Simulation summary

La₃Au₄Sn₂ (C2/m) / PET-OMat-S (machine-learned potential) (remark: without LO-TO splitting) / highest optical phonon frequency at Γ 156 cm⁻¹
CaCo₄Sn₆ (I4̄2m) / PET-OMat-S (machine-learned potential) / stiffness matrix element C44 57.18 GPa / ν_H 0.275 / polycrystalline longitudinal elastic wave velocity v_l 4.606 km s⁻¹ / speed of sound (shear waves, polycrystal) 2.565 km s⁻¹ / Debye temperature Θ_D from the average sound velocity 316.9 K
PtPd₈Sn₂, (001) slab, film thickness ~12 Å, plane indexed on the ordered lattice, Ni replacing the outermost Pd atoms / GGA-PBEsol / calculated energy gap 0.00 eV
ordered Ga₀.₅Al₀.₅Cl₂ (P2₁/c) / GGA-PBEsol / calculated minimum vertical band gap 4.264 eV
Ca₅Au₄Ge(110) surface (P4/mmm), t_film = 7.5 Å / HISS / calculated energy gap 0.00 eV
NiAl₂O₄ (I4₁/amd), aluminum-site vanadium, substitution level 1/8 / DFT-LDA (remark: doubtful: it includes the strain energy of another functional's geometry) / energy of substitution 1.60 eV
ordered MgS₀.₅Se₀.₅(100) surface (Pmmn), t_film = 7.5 Å / GGA-PBEsol / E_vac − E_CBM 3.67 eV
Fe₄Pd₄Ni₅, (100) slab, film thickness ~9 Å, plane indexed on the ordered lattice, Pt replacing the outermost Fe atoms / r2SCAN meta-GGA / DOS within ~0.2 eV of E_F 0.705 states/eV per atom / spin polarization P close to the Fermi level -63.82 % / largest atomic spin magnetic moment 3.414 Bohr magnetons
AlPSiS (P3m1), 2D form, layer count 1 / HLE16 (remark: doubtful) / E_vac − E_CBM 5.08 eV
Zr₂Ir₃PtSi₄ (P4̄m2) / AM05 / DOS within ~0.4 eV of E_F 0.394 states/eV per atom
Zr₂TaRh (P4/mmm), tantalum-site tungsten, substitution level 1/8 / GGA-PBEsol / DOS within ~0.4 eV of E_F 0.880 states/eV per atom
TiV₂Cr(110) surface (P4/mmm), t_film = 8.3 Å / GGA-PBEsol / WF 4.60 eV